CCSD(T)//ωB97X-D3(BJ) gives the gas-phase dissociative ionization e⁻ + GaMe3(CO) → GaMe2(CO)⁺ + CH3 + 2 e⁻ (remark: not checked against measurements) a thermochemical threshold at 0 K of 8.96 eV.
HSE06 on r2SCAN geometries gives an O atom (bonded to 3 In and 1 Zn; 3.50 Å from the defect) at an O vacancy (charge +2; the missing O was bonded to 2 In, 1 Ga and 1 Zn; nearest metals Zn at 2.2 Å, Ga at 2.4 Å, In at 2.4 Å, In at 2.6 Å and Zn at 3.5 Å) in amorphous In-Ga-Zn-O (In:Ga:Zn = 2:1:1) (remark: such values missed their lab check; a learned potential made the glass; the sign means little, as η is near 1) an oxygen-17 quadrupolar coupling C_Q of 1.48 MHz.